First-principles data

Formula	Symmetry	Case	Method	Remark	Result
Te on S's site beside a vacancy of S in the same plane in free-standing monolayer 2H-MoS2	-	-	r2SCAN+rVV10	-	most stable charge with Fermi level in mid gap 0.00 e
an adatom of Pt on free-standing monolayer 1T-ZrSe2	-	-	HSE06	-	most stable charge with Fermi level in mid gap 0.00 e; only stable charge 0.00 e
Ru atom occupying the B lattice site of a freestanding h-BN single layer	-	-	rev-vdW-DF2	-	most stable charge with Fermi level in mid gap 0.00 e
Y on Mo's site beside a vacancy of Se in free-standing monolayer 2H-MoSe2	-	-	rev-vdW-DF2	-	most stable charge with Fermi level in mid gap -1 e
substitutional Ni on the S site in freestanding 1T-SnS₂ monolayer	-	-	dielectric-dependent range-separated hybrid r2SCAN	a further charge may be stable; a charge is only barely stable	most stable charge with Fermi level in mid gap 1 e; highest stable charge 2 e; lowest stable charge -1 e
an adatom of Al on free-standing monolayer antimonene (buckled honeycomb)	-	-	rev-vdW-DF2	-	most stable charge with Fermi level in mid gap 0.00 e
Ti on W's site in free-standing monolayer WSSe (Janus 2H)	-	-	rev-vdW-DF2	-	most stable charge with Fermi level in mid gap -1 e
platinum adatom on free-standing single-layer 1T-SnSe₂	-	-	r2SCAN+rVV10	-	most stable charge with Fermi level in mid gap 0.00 e
Ga3AlP4	P-43m	K on Al's site, an ordered alloy, with the pure elements as reservoirs	HSE06	not checked against measurements	most stable charge with Fermi level in mid gap -1 e; formation energy with Fermi level at valence band top (charge +1) 4.86 eV; formation energy with Fermi level at valence band top (charge -1) 6.04 eV; formation energy with Fermi level at valence band top (charge -2) 7.28 eV
single-atom F adsorbate on free-standing puckered GeSe monolayer	-	-	HSE06	-	most stable charge with Fermi level in mid gap -1 e; highest stable charge 1 e; lowest stable charge -1 e
single Ga atom adsorbed on a suspended 2H-WSe₂ monolayer	-	-	r2SCAN+rVV10	-	most stable charge with Fermi level in mid gap 1 e
silicon adatom on free-standing single-layer 1T-HfS₂	-	-	r2SCAN+rVV10	-	most stable charge with Fermi level in mid gap 2 e